Task: estimate the rev-vdW-DF2 result for WTiS3Se (P3m1) (on the lattice of WSnS3Se).
Answer: average nearest-neighbor distance 2.479 angstrom and mean bond length between the Ti site and its 6 nearest neighbours 2.454 angstrom

Q: What does PBE+D3(BJ) give for TiMoSe4 (P-6m2) (+0.75% shear strain between [0001] and [11-20])?
A: The average nearest-neighbor distance is 2.539 angstrom, the shortest center-to-vertex distance in the Ti coordination polyhedron is 2.535 angstrom and the maximum distance from Ti to its first-shell neighbors is 2.540 angstrom.

Task: estimate the DFT-PBE result for Fe4Co3Ni (P4/mmm) (+1.5% uniaxial strain along [110], other dimensions held).
Answer: average nearest-neighbor distance 2.473 angstrom, shortest center-to-vertex distance in the Ni coordination polyhedron 2.482 angstrom and maximum distance from Ni to its first-shell neighbors 2.482 angstrom

Q: What does DFT-PBEsol give for scandium gallium aluminum nitride (ScGaAlN3) (Imm2, No. 44) (on the lattice of ScInAlN3)?
A: The average nearest-neighbor distance is 2.132 angstrom and the mean bond length between the Ga site and its 6 nearest neighbours is 2.215 angstrom.

Task: estimate the DFT-PBEsol result for strontium niobium oxide (SrNbO3) (P4/mbm, No. 127) (on the lattice of SrRuO3).
Answer: average nearest-neighbor distance 2.086 angstrom and mean bond length between the Nb site and its 6 nearest neighbours 1.972 angstrom

Q: What does PBE+D3(BJ) give for Sb2Cl3Br3 (Pm) (on the lattice of Ru2Cl3Br3)?
A: The average nearest-neighbor distance is 2.695 angstrom and the mean bond length between the Sb site and its 6 nearest neighbours is 2.708 angstrom.

Q: What does DFT-PBEsol give for Cr3Si-type PtNb3 (+2% uniaxial strain along [110], other dimensions held)?
A: The average nearest-neighbor distance is 2.652 angstrom, the shortest center-to-vertex distance in the Nb coordination polyhedron is 2.563 angstrom and the maximum distance from Nb to its first-shell neighbors is 3.193 angstrom.

Q: What does DFT-PBEsol give for scandium aluminum oxide (ScAl3O6) (R-3, No. 148) (on the lattice of GaAl3O6)?
A: The average nearest-neighbor distance is 1.842 angstrom and the mean bond length between the Sc site and its 6 nearest neighbours is 2.048 angstrom.

Q: What does DFT-PBE give for titanium germanide (TiGe) (F-43m, No. 216) (on the lattice of SnGe)?
A: The average nearest-neighbor distance is 2.687 angstrom and the mean bond length between the Ti site and its 4 nearest neighbours is 2.687 angstrom.

Task: estimate the DFT-PBEsol result for magnesium indium gallium oxide (Mg3InGaO6) (R3m, No. 160) (-4.5% uniaxial strain along [0001], other dimensions held).
Answer: average nearest-neighbor distance 1.928 angstrom, shortest center-to-vertex distance in the O coordination polyhedron 1.877 angstrom and maximum distance from O to its first-shell neighbors 2.168 angstrom

Q: What does DFT-PBEsol give for SnGe3Se4 (Cm, No. 8) (+4.5% shear strain between [001] and [010])?
A: The average nearest-neighbor distance is 2.675 angstrom, the shortest center-to-vertex distance in the Se coordination polyhedron is 2.627 angstrom and the maximum distance from Se to its first-shell neighbors is 3.201 angstrom.

Q: What does DFT-PBEsol give for scandium iridium silicide (ScIrSi3) (I4mm, No. 107) (+4.5% uniaxial strain along [110], other dimensions held)?
A: The average nearest-neighbor distance is 2.454 angstrom, the shortest center-to-vertex distance in the Si coordination polyhedron is 2.302 angstrom and the maximum distance from Si to its first-shell neighbors is 2.547 angstrom.

Q: What does DFT-PBE give for gallium aluminum antimonide (Ga6AlSb7) (R3m, No. 160) (+2.4% uniaxial strain along [0001], other dimensions held)?
A: The average nearest-neighbor distance is 2.706 angstrom, the shortest center-to-vertex distance in the Sb coordination polyhedron is 2.706 angstrom and the maximum distance from Sb to its first-shell neighbors is 2.743 angstrom.

Q: What does DFT-PBE give for La2TaNbN4 (P-6m2) (on the lattice of Sc2TaNbN4)?
A: The average nearest-neighbor distance is 2.166 angstrom and the mean bond length between the La site and its 6 nearest neighbours is 2.338 angstrom.

Q: What does DFT-PBEsol give for TiSiC2 (P3m1, No. 156) (on the lattice of TaSiC2)?
A: The average nearest-neighbor distance is 1.962 angstrom and the mean bond length between the Ti site and its 4 nearest neighbours is 2.040 angstrom.

Task: estimate the DFT-PBE result for platinum digermanide (Pnnm, No. 58) (+4.5% shear strain between [010] and [100]).
Answer: average nearest-neighbor distance 2.523 angstrom, shortest center-to-vertex distance in the Ge coordination polyhedron 2.505 angstrom and maximum distance from Ge to its first-shell neighbors 2.588 angstrom

Q: What does DFT-PBE give for zinc-blende GaAs (F-43m) (+2% biaxial strain in the (001) plane, other dimensions held)?
A: The average nearest-neighbor distance is 2.531 angstrom, the shortest center-to-vertex distance in the As coordination polyhedron is 2.531 angstrom and the maximum distance from As to its first-shell neighbors is 2.531 angstrom.

Task: estimate the DFT-PBEsol result for Al2PAs (R3m, No. 160) (+1% biaxial strain in the (0001) plane, other dimensions held).
Answer: average nearest-neighbor distance 2.406 angstrom, shortest center-to-vertex distance in the Al coordination polyhedron 2.379 angstrom and maximum distance from Al to its first-shell neighbors 2.466 angstrom

Task: estimate the DFT (r2SCAN) result for Hg7S4Se3 (R3m, No. 160) (on the lattice of Cd7S4Se3).
Answer: average nearest-neighbor distance 2.576 angstrom and mean bond length between the Hg site and its 4 nearest neighbours 2.596 angstrom

Task: estimate the DFT-PBE result for W7Mo intermetallic (C2/m, No. 12) (+1.5% biaxial strain in the (001) plane, other dimensions held).
Answer: average nearest-neighbor distance 2.761 angstrom, shortest center-to-vertex distance in the Mo coordination polyhedron 2.761 angstrom and maximum distance from Mo to its first-shell neighbors 2.797 angstrom

Q: What does DFT-PBE give for a freestanding sheet of hafnium diselenide?
A: The average nearest-neighbor distance is 2.685 angstrom, the height difference Δz between the highest and lowest atoms is 3.147 angstrom, the a is 3.768 angstrom and the mean bond length between the Hf site and its 6 nearest neighbours is 2.685 angstrom.

Q: What does DFT-PBE give for a freestanding sheet of Ge2SSe (-1% biaxial strain in its plane)?
A: The average nearest-neighbor distance is 2.474 angstrom, the height difference Δz between the highest and lowest atoms is 2.648 angstrom, the shortest center-to-vertex distance in the Se coordination polyhedron is 2.551 angstrom and the maximum distance from Se to its first-shell neighbors is 2.618 angstrom.

Q: What does DFT-PBE give for a sheet of WMoS4 (-0.75% biaxial strain in its plane)?
A: The average nearest-neighbor distance is 2.409 angstrom, the height difference Δz between the highest and lowest atoms is 3.150 angstrom, the shortest center-to-vertex distance in the W coordination polyhedron is 2.407 angstrom and the maximum distance from W to its first-shell neighbors is 2.413 angstrom.

Task: estimate the DFT-PBE result for a sheet of InGaTe2.
Answer: average nearest-neighbor distance 2.676 angstrom, height difference Δz between the highest and lowest atoms 5.320 angstrom, a 7.367 angstrom and mean bond length between the Te site and its 3 nearest neighbours 2.796 angstrom

Q: What does DFT-PBEsol give for Sn2Ge5Si (P3m1, No. 156) (+2.25% shear strain between [11-20] and [1-100])?
A: The average nearest-neighbor distance is 2.514 angstrom, the shortest center-to-vertex distance in the Si coordination polyhedron is 2.485 angstrom and the maximum distance from Si to its first-shell neighbors is 2.590 angstrom.

Q: What does DFT-PBEsol give for InAg3 (Fm-3m) (on the lattice of InSn3)?
A: The average nearest-neighbor distance is 3.247 angstrom and the mean bond length between the Ag site and its 8 nearest neighbours is 3.247 angstrom.

Q: What does DFT-PBEsol give for titanium platinum silicide (TiPtSi) (Pnma, No. 62) (+2% biaxial strain in the (010) plane, other dimensions held)?
A: The average nearest-neighbor distance is 2.501 angstrom, the shortest center-to-vertex distance in the Si coordination polyhedron is 2.420 angstrom and the maximum distance from Si to its first-shell neighbors is 2.783 angstrom.

Q: What does DFT-PBE give for vanadium molybdenum tantalum carbide (VMo2TaC4) (R3m, No. 160) (-4.5% biaxial strain in the (10-10) plane, other dimensions held)?
A: The average nearest-neighbor distance is 2.078 angstrom, the shortest center-to-vertex distance in the C coordination polyhedron is 2.018 angstrom and the maximum distance from C to its first-shell neighbors is 2.188 angstrom.

Q: What does DFT-PBEsol give for a freestanding sheet of HfSeTe (+0.75% biaxial strain in its plane)?
A: The average nearest-neighbor distance is 2.725 angstrom, the height difference Δz between the highest and lowest atoms is 3.310 angstrom, the shortest center-to-vertex distance in the Te coordination polyhedron is 2.879 angstrom and the maximum distance from Te to its first-shell neighbors is 2.879 angstrom.

Task: estimate the DFT (r2SCAN) result for sodium ytterbium sulfide (NaYbS2) (R-3m, No. 166) (+2% uniaxial strain along [0001], other dimensions held).
Answer: average nearest-neighbor distance 2.755 angstrom, shortest center-to-vertex distance in the Na coordination polyhedron 2.921 angstrom and maximum distance from Na to its first-shell neighbors 2.921 angstrom

Q: What does DFT-PBEsol give for Co2FeSn intermetallic (Fm-3m, No. 225) (on the lattice of Os2FeSn)?
A: The average nearest-neighbor distance is 2.678 angstrom and the mean bond length between the Co site and its 8 nearest neighbours is 2.678 angstrom.

Q: What does DFT-PBEsol give for PtNi7Ge7Si (Cm) (+1.6% biaxial strain in the (001) plane, other dimensions held)?
A: The average nearest-neighbor distance is 2.349 angstrom, the shortest center-to-vertex distance in the Ge coordination polyhedron is 2.327 angstrom and the maximum distance from Ge to its first-shell neighbors is 2.867 angstrom.